DFT results

Crystal, System, Theory, net Bader charge on the reacting La atom at the saddle point [e], net Bader charge on the reacting Cl atom at the saddle point [e], net Bader charge on the reacting H atom at the saddle point [e]
(10-10) surface of LaCl3, "ligand transfer Cl* + H(Me2amd) → Me2amd* + HCl (Me2amd = N,N'-dimethylacetamidinate), which hands Me2amd to a top La atom (originally bonded to 8 Cl), surface area of 1.96 nm² per cell", r2SCAN+rVV10, 2.14, -0.62, 0.44